DFT results

Compound  Case  Method  Remark  Result
amorphous Ga2O3  O atom (bonded to 3 Ga; 2.49 Å from the defect) at interstitial H (charge -1; as a hydroxyl; nearest metals Ga at 2.3 Å, Ga at 2.5 Å, Ga at 2.7 Å, Ga at 2.8 Å and Ga at 3.0 Å)  DFT-r2SCAN  such values missed their lab check; a learned potential made the glass; metals trap two of the electrons; includes a lasting rearrangement of the glass  ¹⁷O quadrupolar coupling constant C_Q 4.18 MHz; η_Q 0.55
a-InGaO (In:Ga = 3:1)  O atom (bonded to 2 In and 1 Ga at 1.82 to 2.13 Å), defect-free, quenched sample 8  r²SCAN with semicore states  such values missed their lab check; a learned potential made the glass  ¹⁷O quadrupolar coupling constant C_Q 5.56 MHz
amorphous 2:3:1 indium-gallium-zinc oxide  O atom (bonded to 2 Ga and 1 Zn; 3.11 Å from the defect) at interstitial H (charge +1; as a hydroxyl; nearest metals Ga at 2.4 Å, In at 2.5 Å, Ga at 2.5 Å, Ga at 2.8 Å and Ga at 3.0 Å)  DFT-r2SCAN  such values missed their lab check; a learned potential made the glass; includes a lasting rearrangement of the glass  ¹⁷O quadrupolar coupling constant C_Q 3.88 MHz; η_Q 0.71
a-InGaO (In:Ga = 1:2)  O atom (bonded to 1 In and 2 Ga; 2.32 Å from the defect) at interstitial H (charge -1; as a hydroxyl; nearest metals Ga at 2.5 Å, Ga at 2.6 Å, In at 2.9 Å, In at 3.1 Å and Ga at 3.3 Å)  DFT-r2SCAN  such values missed their lab check; a learned potential made the glass; it may ionize in a larger cell; metals trap two of the electrons, and in HSE06 such forms are almost never as stable as charge +1  ¹⁷O quadrupolar coupling constant C_Q 6.40 MHz; η_Q 0.40